Calculated properties

Calculations on monoclinic B6P5N [Cm] with HSE06@PBE yield a calculated lowest direct band-gap energy E_dir of 2.675 eV.